Relaxed structures from a DFT study of Si on S's site in Ge4SeS3 (P-1)

They can include metastable forms and reference structures, such as a clean host or a free molecule. Learned potentials proposed many of the starting structures, and made any amorphous part.

A periodic cell (Ge32S23Se8Si, charge -1, atomic moments summing to 0.5 μB), relaxed in r2SCAN+rVV10:
64
Lattice="2.3529 -11.3034 -0.0003 -11.5463 -0.0593 -0.0006 -3.515 2.8268 -10.6645" pbc="T T T"
Ge -1.11 -7.387 -9.501
Ge -10.327 -4.656 -9.478
Ge -8.022 -1.814 -9.53
Ge -6.777 -7.494 -9.426
Ge -4.504 -4.631 -9.411
Ge -2.224 -1.796 -9.45
Ge -11.435 0.966 -9.408
Ge -5.669 1.016 -9.448
S -9.162 -7.912 -9.136
S -3.45 -7.845 -9.096
S -12.734 -5.055 -9.08
S -6.88 -5.07 -9.083
S -10.392 -2.241 -9.138
S -4.598 -2.217 -9.087
S -13.829 0.567 -9.115
S -8.058 0.611 -9.134
S -9.74 -5.063 -7.089
Se -0.539 -7.802 -7.036
S -3.982 -5.041 -7.003
Se -7.514 -2.184 -7.002
S -10.893 0.569 -7.045
S -5.142 0.607 -7.039
Se -6.312 -7.847 -6.927
Se -1.735 -2.139 -6.949
Ge -9.584 -7.465 -6.78
Ge -10.766 -1.836 -6.759
Ge -8.515 0.929 -6.756
Ge -3.79 -7.429 -6.71
Ge -7.386 -4.698 -6.712
Ge -1.614 -4.677 -6.701
Ge -5.01 -1.784 -6.7
Ge -2.772 0.982 -6.743
Ge -4.18 -9.564 -4.029
Ge -9.928 -9.534 -3.993
Ge -1.856 -6.796 -3.989
Ge -11.04 -3.875 -4.025
Ge -8.842 -1.153 -4.001
S -1.779 -9.207 -3.855
Ge -7.63 -6.754 -3.901
Se -10.885 -6.422 -3.937
Ge -5.218 -3.945 -3.929
Ge -3.107 -1.146 -3.914
Se -6.347 -0.786 -3.778
S -7.566 -9.171 -3.661
S -8.666 -3.542 -3.706
Se -12.143 -0.75 -3.746
Se -5.118 -6.441 -3.602
S -2.88 -3.528 -3.573
S -4.598 -9.291 -1.634
S 1.026 -9.065 -1.65
Si -2.118 -6.47 -1.575
S -8.138 -6.349 -1.578
S -5.76 -3.551 -1.59
S 0.093 -3.494 -1.634
S -9.241 -0.722 -1.628
S -3.51 -0.619 -1.595
Ge -1.365 -9.38 -1.498
Ge 0.863 -6.663 -1.449
Ge -6.976 -9.62 -1.32
Ge -8.162 -3.954 -1.323
Ge -11.595 -1.169 -1.273
Ge -5.836 -1.121 -1.262
Ge -2.253 -4.011 -1.213
Ge -4.515 -6.898 -1.086

A periodic cell (Ge32S23Se8Si, charge +4), relaxed in r2SCAN+rVV10 with forces of up to 0.13 eV/Å left:
64
Lattice="2.3529 -11.3034 -0.0003 -11.5463 -0.0593 -0.0006 -3.515 2.8268 -10.6645" pbc="T T T"
Si -6.678 -2.864 -10.53
Ge -7.01 -7.38 -9.651
Ge -2.344 -1.64 -9.655
Ge -1.135 -7.397 -9.521
Ge -11.537 1.034 -9.408
Ge -4.368 -4.771 -9.292
Ge -10.267 -4.687 -9.337
Ge -5.692 0.992 -9.349
S -4.778 -2.338 -9.158
S -3.487 -7.887 -9.147
S -9.317 -7.838 -9.116
S -12.677 -5.042 -9.12
S -6.85 -4.838 -9.127
S -10.422 -2.223 -9.078
Ge -8.222 -1.635 -9.08
S -8.134 0.644 -9.071
S -13.947 0.652 -9.107
Se -6.413 -7.727 -7.075
Se -1.859 -2.146 -7.08
S -3.971 -5.072 -6.975
S -9.757 -5.048 -6.99
S -5.2 0.605 -7.015
S -11.053 0.668 -7.023
Se -0.556 -7.828 -6.925
Ge -3.896 -7.492 -6.788
Se -7.613 -2.116 -6.791
Ge -9.545 -7.458 -6.71
Ge -1.599 -4.632 -6.748
Ge -5.087 -1.766 -6.674
Ge -2.802 0.914 -6.706
Ge -7.419 -4.647 -6.639
Ge -10.952 -1.724 -6.639
Ge -8.705 1.08 -6.628
Ge -1.614 -7.054 -4.621
Ge -9.878 -9.572 -4.016
Ge -4.094 -9.518 -3.962
Ge -7.606 -6.827 -4.025
Ge -11.138 -3.931 -3.958
Ge -3.064 -1.169 -4.015
Ge -5.338 -3.871 -3.918
Ge -8.898 -1.123 -3.908
Se -12.118 -0.803 -3.794
S -1.688 -9.306 -3.701
S -7.487 -9.222 -3.724
Se -10.905 -6.442 -3.691
Se -5.07 -6.378 -3.667
Se -6.374 -0.725 -3.691
S -2.935 -3.606 -3.636
S -8.776 -3.543 -3.626
S 1.243 -9.222 -1.588
S -7.984 -6.396 -1.618
S -5.828 -3.54 -1.556
S -3.412 -0.823 -1.585
S -9.271 -0.714 -1.556
S -4.657 -9.133 -1.544
S -0.137 -3.453 -1.54
Ge -7.067 -9.619 -1.332
Ge -1.128 -9.631 -1.338
Ge -8.204 -3.972 -1.304
Ge -2.479 -3.541 -1.332
Ge -11.641 -1.069 -1.264
Ge -10.373 -6.89 -1.215
Ge -5.088 -6.84 -1.247
Ge -5.833 -1.142 -1.24

A periodic cell (Ge72S53Se18Si, charge +1, atomic moments summing to 0.6 μB), relaxed in r2SCAN+rVV10:
144
Lattice="6.8548 8.5378 -10.6638 6.9353 8.5062 10.6651 10.3842 -8.4173 -10.6642" pbc="T T T"
Ge 14.599 1.176 -17.35
Ge 16.641 1.724 -14.774
Ge 14.256 -0.882 -14.574
Ge 13.053 4.813 -14.647
Ge 18.818 4.773 -14.616
Se 14.387 -3.409 -14.383
S 16.666 -0.619 -14.385
S 15.365 5.324 -14.376
S 21.185 5.141 -14.307
Se 13.497 2.344 -14.204
Si 15.449 2.432 -12.731
S 12.585 5.128 -12.266
S 18.248 5.064 -12.284
S 11.476 -3.456 -12.212
S 13.774 -0.746 -12.125
S 10.363 2.255 -12.118
Ge 15.805 4.809 -12.062
Ge 11.383 -1.069 -11.869
Ge 10.214 4.708 -11.938
Ge 12.512 7.543 -11.906
Ge 18.26 7.483 -11.919
Ge 13.976 1.384 -11.089
Ge 10.492 -7.333 -9.44
Ge 15.149 -1.853 -9.389
Ge 9.309 -1.692 -9.409
Ge 11.589 1.197 -9.406
Ge 8.134 3.976 -9.423
Ge 13.875 4.033 -9.435
Ge 19.704 4.039 -9.43
Ge 10.474 6.785 -9.363
Ge 16.255 6.807 -9.372
Ge 22.015 6.854 -9.352
Ge 12.821 -4.568 -9.342
Ge 17.607 1.137 -9.328
S 12.764 -2.147 -9.063
S 15.175 0.642 -9.094
S 9.213 0.739 -9.079
S 17.333 3.535 -9.11
S 11.512 3.582 -9.076
S 8.082 6.388 -9.075
S 13.847 6.428 -9.062
S 10.398 9.202 -9.086
S 16.164 9.235 -9.055
S 21.925 9.273 -9.065
S 10.433 -4.924 -9.041
S 19.622 6.446 -9.049
S 12.193 0.716 -7.072
S 7.577 -4.966 -6.983
S 6.389 0.701 -6.994
Se 14.4 3.594 -6.966
S 5.225 6.351 -7.003
S 11.002 6.376 -6.999
S 16.786 6.371 -6.999
Se 7.488 9.217 -6.96
Se 9.826 -2.063 -6.928
Se 8.614 3.592 -6.932
Se 13.249 9.25 -6.911
Se 19.015 9.294 -6.864
Ge 9.94 -4.598 -6.675
Ge 6.55 -1.702 -6.701
Ge 12.332 -1.695 -6.708
Ge 8.757 1.07 -6.696
Ge 14.511 1.099 -6.692
Ge 5.367 3.948 -6.716
Ge 11.116 3.976 -6.686
Ge 16.926 3.97 -6.736
Ge 7.603 6.697 -6.71
Ge 13.372 6.726 -6.686
Ge 19.148 6.755 -6.683
Ge 9.993 9.595 -6.722
Ge 15.761 9.646 -6.699
Ge 5.06 1.887 -3.965
Ge 10.839 1.907 -3.95
Ge 16.605 1.902 -3.958
Ge 9.697 7.535 -3.978
Ge 14.212 -0.994 -3.914
Ge 8.399 -0.831 -3.95
Ge 7.278 4.666 -3.941
Ge 13.067 4.656 -3.93
Ge 18.816 4.679 -3.929
Ge 15.478 7.574 -3.937
Ge 11.948 10.288 -3.933
Ge 14.262 13.201 -3.946
Se 5.189 -0.638 -3.735
Se 10.947 -0.612 -3.739
S 13.21 2.247 -3.656
S 7.423 2.274 -3.655
S 18.972 2.273 -3.652
Se 9.8 5.021 -3.726
Se 15.579 5.04 -3.729
Ge 17.813 10.34 -3.737
Se 8.675 10.653 -3.722
Se 14.477 10.678 -3.691
S 12.067 7.889 -3.649
S 17.863 7.943 -3.558
S 16.614 13.587 -3.634
S 2.278 -0.647 -1.569
S 13.794 -0.604 -1.561
S 8.028 -0.523 -1.573
S 4.576 2.182 -1.596
S 10.347 2.22 -1.587
S 16.112 2.216 -1.596
S 6.878 5.078 -1.564
S 12.668 5.059 -1.566
S 9.186 7.848 -1.607
S 14.963 7.873 -1.576
S 11.498 10.711 -1.571
S 13.743 13.533 -1.589
Ge 6.787 7.498 -1.355
Ge 2.185 1.774 -1.294
Ge 13.715 1.821 -1.297
Ge 7.941 1.874 -1.295
Ge 12.573 7.476 -1.284
Ge 11.358 13.14 -1.293
Ge 4.51 4.594 -1.23
Ge 10.294 4.627 -1.234
Ge 16.033 4.627 -1.238
Ge 9.127 10.253 -1.249
Ge 14.909 10.287 -1.194
Ge 13.691 15.953 -1.239
Ge 5.914 1.107 1.261
Ge 11.684 1.129 1.29
Ge 8.225 3.924 1.318
Ge 13.994 3.943 1.322
Ge 10.489 6.787 1.264
Ge 12.819 9.624 1.309
S 5.836 3.524 1.627
S 11.609 3.548 1.618
S 8.115 6.351 1.595
S 13.884 6.37 1.601
S 10.424 9.212 1.612
S 12.701 12.039 1.582
S 2.972 3.461 3.677
S 8.744 3.513 3.672
Se 10.982 6.412 3.747
S 7.586 9.157 3.687
Se 9.792 12.064 3.727
Se 5.221 6.356 3.762
Ge 5.339 3.825 3.995
Ge 11.115 3.88 3.98
Ge 7.739 6.74 3.958
Ge 9.963 9.544 3.983
Ge 9.613 7.453 6.733
Se 6.352 7.794 6.938

A periodic cell (Ge72S53Se18Si, charge -2), relaxed in r2SCAN+rVV10:
144
Lattice="6.8548 8.5378 -10.6638 6.9353 8.5062 10.6651 10.3842 -8.4173 -10.6642" pbc="T T T"
Ge 14.564 1.177 -17.329
Ge 14.228 -0.908 -14.628
Ge 13.084 4.746 -14.606
Ge 18.849 4.8 -14.624
Ge 16.48 1.857 -14.517
Se 19 2.261 -14.457
Se 14.38 -3.442 -14.396
S 16.617 -0.571 -14.384
Se 13.18 2.226 -14.35
S 15.434 5.149 -14.284
S 21.231 5.149 -14.332
S 11.455 -3.427 -12.258
S 13.729 -0.639 -12.267
S 10.248 2.244 -12.253
S 18.405 5.12 -12.263
S 12.582 5.067 -12.239
Si 16.061 2.271 -12.15
Ge 11.371 -1.003 -11.975
Ge 10.188 4.661 -11.956
Ge 13.673 1.795 -11.858
Ge 15.993 4.716 -11.922
Ge 12.524 7.488 -11.891
Ge 18.312 7.499 -11.911
Ge 17.163 1.394 -10.094
Ge 13.908 3.992 -9.464
Ge 10.476 -7.325 -9.432
Ge 12.801 -4.512 -9.358
Ge 9.3 -1.672 -9.403
Ge 15.066 -1.616 -9.416
Ge 11.668 1.12 -9.404
Ge 8.118 3.953 -9.415
Ge 19.65 4.048 -9.415
Ge 10.462 6.788 -9.371
Ge 16.261 6.791 -9.399
Ge 22.003 6.869 -9.352
S 17.284 3.735 -9.152
S 10.417 -4.92 -9.06
S 12.687 -2.107 -9.072
S 9.229 0.732 -9.076
S 14.89 0.761 -9.139
S 11.534 3.547 -9.101
S 8.073 6.378 -9.077
S 13.862 6.412 -9.095
S 19.631 6.477 -9.057
S 10.362 9.213 -9.086
S 16.13 9.263 -9.083
S 21.902 9.286 -9.061
S 7.57 -4.962 -6.968
S 6.393 0.692 -6.98
S 12.167 0.72 -6.99
Se 14.399 3.599 -6.973
S 5.213 6.343 -7.003
S 11 6.359 -7.021
S 16.762 6.392 -6.985
Se 7.44 9.227 -6.955
Se 9.78 -2.069 -6.916
Se 15.55 -2.01 -6.925
Se 8.618 3.575 -6.934
Se 20.125 3.652 -6.924
Se 13.212 9.26 -6.934
Se 18.975 9.307 -6.914
Ge 14.568 1.071 -6.771
Ge 16.916 3.96 -6.78
Ge 9.941 -4.606 -6.666
Ge 6.518 -1.704 -6.688
Ge 12.292 -1.669 -6.704
Ge 8.768 1.038 -6.716
Ge 5.314 3.934 -6.713
Ge 11.134 3.949 -6.74
Ge 7.584 6.703 -6.709
Ge 13.376 6.73 -6.732
Ge 19.114 6.774 -6.684
Ge 9.946 9.618 -6.721
Ge 15.734 9.646 -6.725
Ge 14.24 -0.988 -3.961
Ge 5.037 1.866 -3.957
Ge 10.812 1.902 -3.96
Ge 16.634 1.884 -4.023
Ge 13.035 4.661 -3.952
Ge 18.814 4.665 -3.957
Ge 9.613 7.564 -3.982
Ge 15.395 7.576 -3.966
Ge 17.623 10.359 -3.952
Ge 14.231 13.229 -3.961
Ge 8.428 -1.005 -3.947
Ge 7.239 4.66 -3.923
Ge 11.832 10.337 -3.932
Se 5.187 -0.664 -3.718
Se 10.948 -0.617 -3.726
S 7.403 2.258 -3.655
S 13.183 2.264 -3.66
Se 9.754 5.044 -3.726
Se 15.539 5.046 -3.737
S 11.975 7.928 -3.656
S 17.758 7.943 -3.66
Se 14.343 10.697 -3.731
S 16.606 13.587 -3.652
S 18.986 2.269 -3.644
S 2.269 -0.649 -1.579
S 8.027 -0.567 -1.585
S 13.825 -0.571 -1.593
S 4.549 2.183 -1.579
S 10.312 2.229 -1.591
S 16.098 2.237 -1.624
S 6.836 5.061 -1.559
S 12.626 5.077 -1.587
S 9.087 7.907 -1.622
S 14.893 7.895 -1.595
S 11.428 10.736 -1.564
S 13.745 13.54 -1.58
Ge 6.704 7.529 -1.388
Ge 2.167 1.772 -1.281
Ge 7.912 1.838 -1.299
Ge 13.722 1.845 -1.305
Ge 16.022 4.64 -1.253
Ge 12.513 7.499 -1.298
Ge 9.011 10.31 -1.328
Ge 11.347 13.154 -1.297
Ge 4.472 4.607 -1.232
Ge 10.252 4.638 -1.24
Ge 14.82 10.319 -1.246
Ge 13.689 15.954 -1.213
Ge 5.888 1.135 1.248
Ge 11.64 1.156 1.261
Ge 8.225 3.987 1.327
Ge 13.975 3.966 1.336
Ge 10.447 6.825 1.275
Ge 12.757 9.589 1.329
S 5.827 3.549 1.6
S 11.59 3.575 1.612
S 8.096 6.381 1.626
S 13.86 6.384 1.606
S 10.396 9.216 1.64
S 12.68 12.028 1.595
S 2.957 3.486 3.656
S 8.732 3.512 3.682
S 7.57 9.159 3.742
Se 10.945 6.415 3.764
Ge 5.325 3.883 3.959
Ge 11.093 3.887 3.985
Ge 7.691 6.841 4.018
Ge 9.852 9.52 4.039
Ge 9.617 7.451 6.71
Se 6.362 7.79 6.961

A periodic cell (Ge72S53Se18Si), relaxed in r2SCAN+rVV10:
144
Lattice="6.8548 8.5378 -10.6638 6.9353 8.5062 10.6651 10.3842 -8.4173 -10.6642" pbc="T T T"
Ge 14.605 1.154 -17.363
Ge 16.611 1.759 -14.81
Ge 14.247 -0.878 -14.566
Ge 13.088 4.78 -14.627
Ge 18.837 4.774 -14.621
Se 14.382 -3.422 -14.401
S 16.662 -0.617 -14.417
S 15.391 5.301 -14.354
S 21.207 5.146 -14.326
Se 13.57 2.336 -14.151
Si 15.584 2.392 -12.66
S 18.296 5.068 -12.277
S 11.474 -3.461 -12.235
S 12.592 5.118 -12.244
S 13.789 -0.731 -12.144
S 10.357 2.237 -12.124
Ge 15.847 4.789 -12.023
Ge 11.409 -1.061 -11.885
Ge 10.222 4.695 -11.928
Ge 12.512 7.531 -11.902
Ge 18.268 7.473 -11.923
Ge 13.926 1.499 -11.126
Ge 10.485 -7.326 -9.472
Ge 12.811 -4.54 -9.361
Ge 15.116 -1.804 -9.408
Ge 9.278 -1.665 -9.403
Ge 11.556 1.143 -9.392
Ge 8.134 3.97 -9.423
Ge 13.866 4.015 -9.443
Ge 19.687 4.048 -9.436
Ge 10.476 6.786 -9.367
Ge 16.25 6.816 -9.39
Ge 22.008 6.86 -9.374
Ge 17.556 1.135 -9.329
S 10.425 -4.922 -9.075
S 12.731 -2.121 -9.059
S 9.12 0.741 -9.063
S 15.135 0.661 -9.081
S 11.509 3.566 -9.081
S 17.309 3.554 -9.119
S 8.085 6.386 -9.088
S 13.851 6.428 -9.08
S 19.618 6.461 -9.067
S 10.392 9.208 -9.086
S 16.155 9.255 -9.054
S 21.916 9.281 -9.099
S 7.587 -4.982 -6.97
S 6.33 0.711 -6.981
S 12.168 0.724 -7.006
Se 14.382 3.598 -6.966
S 5.218 6.354 -7.019
S 11 6.368 -7.008
S 16.77 6.381 -7.007
Se 7.467 9.223 -6.987
Se 9.799 -2.062 -6.929
Se 8.598 3.593 -6.933
Se 20.153 3.65 -6.939
Se 13.238 9.255 -6.917
Se 19.006 9.294 -6.87
Ge 9.956 -4.603 -6.688
Ge 6.501 -1.691 -6.69
Ge 12.298 -1.681 -6.692
Ge 8.707 1.062 -6.696
Ge 14.493 1.099 -6.677
Ge 5.346 3.954 -6.72
Ge 11.108 3.963 -6.704
Ge 16.906 3.981 -6.747
Ge 7.596 6.702 -6.72
Ge 13.374 6.725 -6.708
Ge 19.137 6.758 -6.692
Ge 9.968 9.604 -6.724
Ge 15.748 9.66 -6.702
Ge 8.401 -0.863 -3.955
Ge 5.033 1.889 -3.967
Ge 10.824 1.909 -3.955
Ge 16.59 1.916 -3.966
Ge 7.259 4.667 -3.95
Ge 9.675 7.547 -3.983
Ge 14.217 -0.992 -3.939
Ge 13.057 4.664 -3.944
Ge 18.813 4.679 -3.946
Ge 15.465 7.597 -3.941
Ge 11.957 10.299 -3.948
Ge 14.265 13.211 -3.947
Se 8.691 10.654 -3.783
Se 5.187 -0.647 -3.729
Se 10.939 -0.61 -3.736
Se 16.731 -0.611 -3.731
S 7.398 2.272 -3.66
S 13.196 2.257 -3.655
S 18.96 2.275 -3.665
Se 9.782 5.029 -3.737
Se 15.569 5.058 -3.735
S 12.053 7.899 -3.663
Ge 17.883 10.342 -3.738
Se 14.485 10.692 -3.703
S 17.856 7.947 -3.581
S 16.62 13.582 -3.63
S 2.275 -0.653 -1.583
S 13.797 -0.601 -1.584
S 8.023 -0.522 -1.58
S 4.56 2.184 -1.596
S 10.325 2.228 -1.588
S 16.095 2.227 -1.604
S 6.86 5.088 -1.581
S 12.651 5.066 -1.581
S 9.158 7.869 -1.619
S 14.943 7.877 -1.575
S 11.489 10.713 -1.585
S 13.742 13.536 -1.589
Ge 6.747 7.53 -1.402
Ge 2.174 1.772 -1.303
Ge 13.705 1.823 -1.296
Ge 7.921 1.873 -1.302
Ge 12.547 7.485 -1.298
Ge 9.096 10.28 -1.317
Ge 11.355 13.137 -1.307
Ge 4.491 4.609 -1.248
Ge 10.272 4.634 -1.249
Ge 16.029 4.638 -1.245
Ge 14.893 10.29 -1.199
Ge 13.687 15.953 -1.243
Ge 10.456 6.812 1.249
Ge 5.913 1.107 1.251
Ge 11.678 1.14 1.297
Ge 8.21 3.943 1.303
Ge 13.992 3.948 1.34
Ge 12.788 9.627 1.316
S 5.829 3.523 1.602
S 11.605 3.557 1.612
S 8.083 6.376 1.591
S 13.856 6.37 1.615
S 10.382 9.229 1.595
S 12.691 12.047 1.579
S 2.962 3.468 3.659
S 8.727 3.527 3.664
Se 5.187 6.36 3.75
Se 10.936 6.409 3.74
S 7.555 9.167 3.691
Ge 5.33 3.826 3.973
Ge 11.101 3.879 3.976
Ge 7.7 6.751 3.963
Ge 9.938 9.545 3.973
Ge 9.616 7.447 6.719

A periodic cell (Ge72S53Se18Si, charge +2), relaxed in r2SCAN+rVV10:
144
Lattice="6.8548 8.5378 -10.6638 6.9353 8.5062 10.6651 10.3842 -8.4173 -10.6642" pbc="T T T"
Ge 14.541 1.219 -17.409
Ge 16.814 1.953 -15.474
Ge 18.934 4.798 -14.708
Ge 13.112 4.76 -14.623
S 15.438 5.224 -14.45
Se 14.417 -3.342 -14.354
Ge 14.093 -0.787 -14.415
Se 13.541 2.268 -14.289
S 21.271 5.176 -14.348
S 16.343 0.075 -13.801
Si 15.503 1.971 -12.884
S 18.353 5.019 -12.351
S 12.619 5.09 -12.251
S 11.434 -3.449 -12.224
Ge 16.018 4.471 -12.24
S 10.366 2.227 -12.142
S 13.605 -0.739 -12.045
Ge 11.238 -1.06 -11.874
Ge 10.24 4.684 -11.94
Ge 12.523 7.499 -11.91
Ge 18.272 7.463 -11.933
Ge 13.852 1.477 -11.13
Ge 10.425 -7.296 -9.486
Ge 12.824 -4.543 -9.368
Ge 15.071 -1.785 -9.389
Ge 9.224 -1.634 -9.439
Ge 11.516 1.147 -9.353
Ge 8.107 3.989 -9.417
Ge 13.846 4.009 -9.437
Ge 19.69 4.032 -9.429
Ge 16.217 6.796 -9.389
Ge 17.476 1.177 -9.326
Ge 10.461 6.781 -9.341
Ge 22.01 6.849 -9.348
S 10.411 -4.908 -9.106
S 12.709 -2.129 -9.05
S 15.069 0.684 -9.084
S 9.102 0.765 -9.053
S 11.482 3.562 -9.068
S 17.291 3.568 -9.13
S 8.06 6.409 -9.058
S 13.821 6.43 -9.068
S 19.62 6.444 -9.074
S 10.355 9.203 -9.065
S 16.136 9.219 -9.066
S 21.878 9.295 -9.093
S 7.54 -4.921 -7.038
S 6.292 0.735 -6.985
S 12.124 0.73 -6.981
S 5.197 6.372 -6.977
S 10.97 6.377 -6.98
S 16.758 6.39 -7.028
Se 9.778 -2.035 -6.941
Se 8.568 3.615 -6.912
Se 14.35 3.615 -6.949
Se 20.128 3.648 -6.932
Se 7.495 9.194 -6.946
Se 13.229 9.26 -6.922
Se 18.992 9.298 -6.881
Ge 9.884 -4.523 -6.797
Ge 6.46 -1.671 -6.691
Ge 12.293 -1.677 -6.68
Ge 8.66 1.084 -6.676
Ge 5.313 3.956 -6.707
Ge 11.086 3.97 -6.69
Ge 16.874 3.989 -6.746
Ge 7.575 6.63 -6.697
Ge 13.348 6.727 -6.693
Ge 19.129 6.746 -6.707
Ge 10.038 9.621 -6.702
Ge 15.732 9.658 -6.709
Ge 14.45 1.121 -6.647
Ge 8.433 -0.913 -3.958
Ge 5.035 1.892 -3.964
Ge 10.825 1.896 -3.961
Ge 16.599 1.939 -3.958
Ge 13.046 4.666 -3.957
Ge 15.414 7.588 -3.962
Ge 11.933 10.308 -3.977
Ge 14.238 -0.963 -3.941
Ge 7.287 4.666 -3.915
Ge 18.831 4.706 -3.929
Ge 9.625 7.52 -3.92
Se 8.746 10.691 -3.853
Ge 14.28 13.219 -3.945
Se 15.557 5.054 -3.759
Ge 17.81 10.318 -3.772
Se 5.196 -0.649 -3.739
Se 10.955 -0.629 -3.743
Se 16.746 -0.588 -3.733
S 13.194 2.259 -3.669
S 18.972 2.296 -3.663
Se 9.802 4.999 -3.715
S 11.996 7.904 -3.67
Se 14.463 10.694 -3.716
S 7.404 2.272 -3.649
S 17.808 7.936 -3.597
S 16.639 13.572 -3.637
S 2.288 -0.65 -1.588
S 8.045 -0.6 -1.587
S 13.8 -0.596 -1.584
S 4.547 2.185 -1.593
S 10.335 2.193 -1.584
S 16.08 2.228 -1.594
S 12.652 5.068 -1.582
S 14.912 7.886 -1.591
S 11.446 10.736 -1.611
S 13.752 13.545 -1.584
S 6.895 5.002 -1.527
S 9.224 7.854 -1.53
Ge 2.167 1.773 -1.313
Ge 7.946 1.811 -1.28
Ge 13.684 1.827 -1.308
Ge 15.995 4.639 -1.27
Ge 12.523 7.491 -1.301
Ge 9.074 10.281 -1.312
Ge 11.359 13.162 -1.32
Ge 13.703 15.958 -1.254
Ge 4.496 4.596 -1.221
Ge 10.289 4.603 -1.229
Ge 14.893 10.301 -1.216
Ge 6.984 7.295 -0.761
Ge 10.508 6.825 1.223
Ge 5.875 1.104 1.251
Ge 11.658 1.131 1.271
Ge 8.199 3.876 1.275
Ge 13.936 4.001 1.262
Ge 12.768 9.656 1.307
S 8.104 6.349 1.532
S 5.815 3.523 1.597
S 11.57 3.551 1.588
S 13.806 6.416 1.602
S 10.367 9.235 1.58
S 12.664 12.075 1.588
S 8.713 3.523 3.64
S 2.976 3.472 3.656
Se 5.174 6.373 3.743
Se 10.904 6.414 3.722
S 7.523 9.17 3.666
Ge 7.667 6.778 3.944
Ge 5.347 3.836 3.974
Ge 11.082 3.884 3.958
Ge 9.919 9.538 3.956
Ge 9.629 7.435 6.718

A periodic cell (Ge72S53Se18Si, charge +4), relaxed in r2SCAN+rVV10:
144
Lattice="6.8548 8.5378 -10.6638 6.9353 8.5062 10.6651 10.3842 -8.4173 -10.6642" pbc="T T T"
Ge 14.532 1.2 -17.435
Ge 16.724 1.636 -15.358
Ge 14.24 -0.895 -14.65
Ge 13.065 4.748 -14.595
Ge 18.801 4.785 -14.63
Se 14.369 -3.414 -14.383
S 16.62 -0.605 -14.401
Se 13.352 2.224 -14.34
S 15.46 5.049 -14.284
S 21.163 5.159 -14.305
S 11.465 -3.449 -12.262
S 13.702 -0.541 -12.236
S 10.422 2.196 -12.245
S 12.59 5.056 -12.234
S 18.266 5.162 -12.228
Ge 11.292 -1.057 -11.98
Ge 10.208 4.638 -11.974
Ge 15.933 5.079 -11.98
Ge 13.334 1.755 -11.916
Ge 12.542 7.466 -11.907
Si 15.296 2.89 -10.496
Ge 14.983 -1.704 -9.602
Ge 19.706 4.142 -9.599
Ge 10.429 -7.288 -9.488
Ge 8.079 4.015 -9.467
Ge 12.795 -4.556 -9.384
Ge 9.3 -1.699 -9.42
Ge 10.407 6.83 -9.354
Ge 22.036 6.879 -9.39
Ge 17.625 0.989 -9.269
Ge 11.655 1.096 -9.333
Ge 16.277 6.813 -9.338
S 17.182 3.446 -9.151
S 10.393 -4.911 -9.093
S 12.671 -2.114 -9.123
S 9.297 0.734 -9.07
S 15.137 0.91 -9.144
Ge 13.744 4.122 -9.058
S 8.028 6.423 -9.051
S 19.625 6.488 -9.113
S 10.311 9.242 -9.058
S 16.135 9.197 -9.075
S 21.881 9.304 -9.11
S 11.532 3.564 -9.049
S 13.838 6.403 -9.038
Se 15.534 -1.958 -7.077
Se 20.066 3.65 -7.077
S 7.532 -4.944 -7.01
S 6.396 0.713 -7.028
S 12.211 0.683 -7.009
Se 8.56 3.591 -6.958
S 5.165 6.362 -7.02
S 10.924 6.424 -6.974
S 16.791 6.371 -7.009
Se 9.808 -2.077 -6.919
Se 7.482 9.198 -6.917
Se 13.195 9.303 -6.945
Se 18.988 9.28 -6.909
Se 14.357 3.627 -6.783
Ge 9.896 -4.586 -6.747
Ge 6.514 -1.692 -6.725
Ge 12.338 -1.739 -6.727
Ge 8.75 1.071 -6.695
Ge 14.546 1.075 -6.676
Ge 5.253 3.96 -6.75
Ge 16.889 3.995 -6.67
Ge 7.544 6.634 -6.673
Ge 19.179 6.738 -6.712
Ge 10.011 9.668 -6.681
Ge 15.707 9.657 -6.708
Ge 11.019 4.036 -6.596
Ge 13.274 6.808 -6.59
Ge 8.495 -1.049 -3.977
Ge 14.232 -0.984 -3.952
Ge 10.824 1.905 -3.964
Ge 16.623 1.894 -3.954
Ge 7.293 4.577 -3.978
Ge 18.817 4.657 -3.95
Ge 9.669 7.529 -4
Ge 15.416 7.567 -3.968
Ge 11.921 10.301 -3.965
Ge 17.728 10.286 -3.978
Ge 5.079 1.847 -3.949
Ge 13.026 4.678 -3.907
Ge 14.251 13.195 -3.945
Se 10.992 -0.627 -3.751
Se 5.215 -0.679 -3.723
S 13.191 2.271 -3.668
S 18.992 2.256 -3.67
Se 9.79 4.999 -3.75
Se 15.542 5.041 -3.741
S 12.041 7.897 -3.683
S 17.805 7.889 -3.679
Se 8.63 10.685 -3.747
Se 14.445 10.672 -3.703
S 16.621 13.56 -3.653
S 7.46 2.171 -3.631
S 2.293 -0.67 -1.578
S 8.107 -0.726 -1.568
S 13.84 -0.56 -1.598
S 4.57 2.184 -1.572
S 10.354 2.202 -1.583
S 16.119 2.222 -1.592
S 6.88 5.036 -1.606
S 12.643 5.07 -1.555
S 9.189 7.823 -1.627
S 14.946 7.858 -1.589
S 11.459 10.706 -1.596
S 13.733 13.534 -1.571
Ge 6.804 7.461 -1.375
Ge 11.475 -0.914 -1.258
Ge 2.179 1.758 -1.316
Ge 8.001 1.763 -1.284
Ge 13.725 1.86 -1.313
Ge 16.024 4.634 -1.257
Ge 12.542 7.492 -1.304
Ge 9.097 10.22 -1.265
Ge 11.359 13.122 -1.303
Ge 13.694 15.954 -1.264
Ge 4.516 4.587 -1.245
Ge 10.271 4.626 -1.239
Ge 14.934 10.248 -1.219
Ge 5.824 1.155 1.216
Ge 11.661 1.157 1.249
Ge 10.492 6.774 1.236
Ge 8.18 3.923 1.275
Ge 13.947 3.987 1.281
Ge 12.809 9.632 1.275
S 5.782 3.567 1.574
S 11.562 3.565 1.586
S 8.102 6.351 1.558
S 13.858 6.41 1.579
S 10.421 9.202 1.561
S 12.647 12.059 1.554
S 8.706 3.506 3.636
S 2.922 3.525 3.654
Se 10.935 6.417 3.73
S 7.604 9.129 3.724
Ge 5.283 3.935 3.943
Ge 7.681 6.703 3.934
Ge 9.983 9.553 3.939
Ge 11.075 3.885 3.954
Ge 9.635 7.431 6.726
Se 6.365 7.784 6.916
